Task: estimate the PBE+D3(BJ) result for B2NP (space group P-6m2, hexagonal).
Answer: conduction-band effective mass 0.11 mₑ